## bilayer of boron phosphide on WSSe (Se-W-S from the bottom) in AbA Ab stacking, stacking order: bottom → top, anions: uppercase, in-plane lattices: strained to match
HSE06-D3(BJ) on r2SCAN+rVV10 geometries results
remark: not checked against measurements; sensitive to the layer spacing, which this method didn't relax
energy relative to AbA Bc stacking: 65.77 meV per unit cell